According to DFT-PBEsol, hexagonal Na3Sb in P63/mmc (+1.6% biaxial strain in the (0001) plane, other dimensions held) has an average nearest-neighbor distance of 3.128 Å, a shortest center-to-vertex distance in the Sb coordination polyhedron of 3.118 Å and a maximum distance from Sb to its first-shell neighbors of 3.500 Å.

According to DFT-PBEsol, K2MgHfO4 in C2/m, monoclinic (uniaxial ε_[001] = +2%, ε⊥ = 0) has an average nearest-neighbor distance of 2.249 Å, a shortest center-to-vertex distance in the K coordination polyhedron of 2.671 Å and a maximum distance from K to its first-shell neighbors of 2.730 Å.

At the DFT-PBEsol level, BaMn2Bi2 in I4/mmm, tetragonal ((100) in-plane biaxial strain of +3.6%, no out-of-plane cell relaxation) shows an average nearest-neighbor distance of 2.977 Å, a shortest center-to-vertex distance in the Mn coordination polyhedron of 2.789 Å and a maximum distance from Mn to its first-shell neighbors of 3.160 Å.

At the rVV10 level, GeZnO2 in P21/m, monoclinic (in the SnZnO2 lattice) shows an average nearest-neighbor distance of 2.054 Å and an average Ge-site bond length (4 nearest neighbors) of 2.110 Å.

At the DFT-PBEsol level, NbCrN2 in P3m1, trigonal (in the NbVN2 lattice) shows an average nearest-neighbor distance of 1.922 Å and an average Cr-site bond length (4 nearest neighbors) of 1.882 Å.

At the DFT-r2SCAN level, In3Cu5O4 in C2 (+2% biaxial strain in the (001) plane, other dimensions held) shows an average nearest-neighbor distance of 1.958 Å, a shortest center-to-vertex distance in the O coordination polyhedron of 1.818 Å and a maximum distance from O to its first-shell neighbors of 1.850 Å.

According to DFT-PBEsol, SnZn3Zr4O12 in Im-3, cubic (in the SnZn3Ti4O12 lattice) has an average nearest-neighbor distance of 1.967 Å and an average Zr-site bond length (6 nearest neighbors) of 2.006 Å.

At the DFT-PBEsol level, RuIr in P-6m2, hexagonal (in the LiIr lattice) shows an average nearest-neighbor distance of 2.638 Å and an average Ru-site bond length (12 nearest neighbors) of 2.649 Å.

At the DFT-PBEsol level, manganese(II) selenide (MnSe) in R-3m, rhombohedral (in the MnS lattice) shows an average nearest-neighbor distance of 2.517 Å and an average Se-site bond length (6 nearest neighbors) of 2.517 Å.

According to DFT-PBE, a free-standing 2D crystal of TiSeTe (εxx = +2%, other strain components zero, x ∥ shortest lattice vector) has an average nearest-neighbor distance of 2.627 Å, a vertical height h between the lowest and highest atoms of 3.249 Å, a shortest center-to-vertex distance in the Ti coordination polyhedron of 2.540 Å and a maximum distance from Ti to its first-shell neighbors of 2.817 Å.

At the DFT-PBE level, ScGa3Al2N6 in Cm, monoclinic (uniaxial ε_[100] = +1.5%, ε⊥ = 0) shows an average nearest-neighbor distance of 1.948 Å, a shortest center-to-vertex distance in the Ga coordination polyhedron of 1.959 Å and a maximum distance from Ga to its first-shell neighbors of 2.030 Å.

According to DFT-PBE, bismuth antimonate (BiSbO4) in P-4m2, tetragonal (remark: doubtful) has an average nearest-neighbor distance of 2.182 Å, a unit cell dimension c of 5.860 Å and an average Sb-site bond length (4 nearest neighbors) of 2.079 Å.

At the DFT (LDA) level, In7GaAs8 in Pm, monoclinic ((001) in-plane biaxial strain of -2.25%, no out-of-plane cell relaxation) shows an average nearest-neighbor distance of 2.528 Å, a shortest center-to-vertex distance in the In coordination polyhedron of 2.553 Å and a maximum distance from In to its first-shell neighbors of 2.602 Å.

At the rVV10 level, Cu3GeO4 in Cm, monoclinic (in the Sn3GeO4 lattice) shows an average nearest-neighbor distance of 1.901 Å and an average Cu-site bond length (4 nearest neighbors) of 2.114 Å.

At the DFT-PBEsol level, Zn3SSe2 in I-4m2, tetragonal (uniaxial ε_[001] = -3%, ε⊥ = 0) shows an average nearest-neighbor distance of 2.363 Å, a shortest center-to-vertex distance in the S coordination polyhedron of 2.322 Å and a maximum distance from S to its first-shell neighbors of 2.322 Å.

According to DFT-PBEsol, MgZn3O4 in P3m1, trigonal (uniaxial ε_[0001] = +4.5%, ε⊥ = 0) has an average nearest-neighbor distance of 2.000 Å, a shortest center-to-vertex distance in the O coordination polyhedron of 1.986 Å and a maximum distance from O to its first-shell neighbors of 2.030 Å.